First-principles data

Formula, Space group, System, Theory, Computed smallest direct gap [eV], measured
ZnO, P63/mmc, -, GW (G0W0@PBE), 1.898, ZnO (P63mc): band gap = 3.4 eV (0 K)
Mo3WS8, P-6m2, -1.5% uniaxial strain along [11-20], HSE06@PBE, 2.338, -